Q: What does DFT-HSE06 give for an O vacancy with added H near the Al2O3/4H-SiC(0001) interface (0.8 Å from interface 1 on the amorphous Al2O3 side, Si-face (0001) 4H-SiC/Al2O3 interface) (remark: one site in one model; a lower structure may be missing; the passivant doesn't stay bonded at the defect; not checked against measurements)?
A: The binding energy (positive if bound) relative to interstitial H 4.6 Å into the amorphous Al2O3 (Fermi level at the VBM of 4H-SiC) is 0.65 eV.